First-principles data

DFT (r2SCAN) gives CdZn3S4 (P3m1) (-2.4% uniaxial strain along [1-100]) an average electron effective mass of 0.19 m_e. DFT (PBE) gives gallium scandium nitride (GaSc5N6) (P-3m1, #164) (remark: doubtful: the gap is so narrow that the bands may be inverted) an average electron effective mass of 0.28 m_e. DFT (PBE) predicts that F6GeKNa (F-43m, #216) has an average electron effective mass of 0.69 m_e. DFT (PBEsol) gives indium gallium aluminum nitride (InGa4AlN6) (Cm, #8) ((010) plane strained biaxially by -2%) an average electron effective mass of 0.18 m_e. DFT (r2SCAN) predicts that orthorhombic cadmium metastannate (uniaxially strained by +0.75% along [010]) has an average electron effective mass of 0.19 m_e. DFT (PBE) gives ordered Ge0.7Si0.3 (R3m, #160) (remark: doubtful) an average electron effective mass of 0.14 m_e. DFT (PBE) predicts that Pb2ZrTiO6 (PZT 50/50) (R3m, #160) ((0001) plane strained biaxially by +1%) (remark: doubtful) has an average electron effective mass of 1.68 m_e. DFT (LDA) gives ordered Sn0.75Ge0.25O (Cm, #8) an average electron effective mass of 0.33 m_e. r2SCAN+rVV10 gives GeHfO7Y2 (Cm, #8) (pressure: 10 GPa) an average electron effective mass of 0.60 m_e. DFT (r2SCAN) gives yttrium scandium nitride (Y3Sc4N7) (Cm, #8) (remark: doubtful) an average electron effective mass of 0.23 m_e. MS2 gives InAlN2 (R3m) (on the lattice of InGaN2) an average electron effective mass of 0.12 m_e. DFT (PBEsol) gives LiS (lithium persulfide) (P6_3/mmc, #194) an average electron effective mass of 0.52 m_e.